Calculated properties

Within HISS, the (11-20) facet of KNaPH in No. 156 (9.9-Å-thick slab) (remark: doubtful: it includes the strain energy of another functional's geometry) is found to have a surface energy of 0.42 J/m².
Within SevenNet-l3i5 (machine-learned potential), ScTi3Co6Ni2 in R3m (remark: doubtful: the cell and its end members may not have kept one structure) is found to have an energy of mixing from ScTi3Co8 and ScTi3Ni8 in the R3m structure of 2.826 meV/atom.
Within SCAN0, a neutral Sn vacancy in Ba3SnS4 in Pmm2 (32-atom cell) is found to have a calculated widest gap near the Fermi level of 3.107 eV and a calculated gap between filled and empty levels of 3.107 eV.
Hf2TaNbC4 in No. 139 was studied in rVV10, where its density of states within about 0.4 eV of the Fermi level equals 0.280 states/eV per atom.
Within DFT-r2SCAN, the (110) facet of Ti2Ru3Ni2Al3 in No. 99 (8.5-Å-thick slab) is found to have a surface energy of 2.23 J/m².
Within TM, P-site As in CaAuP in No. 194 (1/8 substitution) is found to have a substitution energy of 0.03 eV.
EuCuGa2 in No. 63 was studied in DFT-PBEsol, where its volume equals 18.7 Å³ per atom.
Ga2Al2BAs5 in R3m was studied in WC (remark: doubtful: the gap is so narrow that the bands may be inverted), where its mean electron effective mass equals 0.06 electron masses.
Within DFT-HSE06, the (110) facet of Hf5Zn in No. 123 (4.4-Å-thick slab) is found to have a density of states within about 0.2 eV of the Fermi level of 1.018 states/eV per atom.
Within DFT-PBEsol, the (100) facet of Co2Pt in No. 62 (5.1-Å-thick slab) is found to have a surface energy of 2.57 J/m².
Cr-site Ru in CrIr3 in No. 221 (1/8 substitution) was studied in DFT (LDA), where its density of states within about 0.4 eV of the Fermi level equals 0.869 states/eV per atom, its spin polarisation near the Fermi level equals 22.22 % and its largest spin moment on one atom equals 1.545 μB.
The (100) facet of In4AlN5 in No. 119 (5.1-Å-thick slab) was studied in DFT-HSE06 (remark: doubtful: the cells may differ in a second way, such as a distortion that only some of them made, so their differences needn't come from the stated change), where its calculated band gap equals 1.25 eV.
Within DFT-r2SCAN, Hf2ZrScAl6 in No. 5 is found to have a density of states within about 0.4 eV of the Fermi level of 0.577 states/eV per atom and an energy of mixing from HfZrAl3 and HfScAl3 in the C2 structure of 6.693 meV/atom.
The (101) surface of GdCo2B2 in I4/mmm (9.9 Å film) was studied in PBEsol+U, where its density of states within about 0.2 eV of the Fermi level equals 0.491 states/eV per atom, its spin polarisation near the Fermi level equals 14.95 % and its largest spin moment on one atom equals 6.940 μB.
Within r2SCAN+rVV10, the (11-20) facet of Pd5AgSn3 in No. 193 (7.9-Å-thick slab) is found to have a work function of 4.60 eV.
The (110) facet of CsVSe3 in No. 20 (12.9-Å-thick slab) was studied in HISS, where its work function equals 4.21 eV.